First-principles data

HSE06 predicts that a Br atom occupying a Te lattice site (Br<sub>Te</sub>) (next to 2 Hg and 2 Zn) in orthorhombic ordered Hg<sub>0.25</sub>Zn<sub>0.75</sub>Te [Pmm2, No. 25] (1/16 substitution) has a computed widest gap near the Fermi level of 1.413 eV and a computed gap between filled and empty levels of 0.000 eV.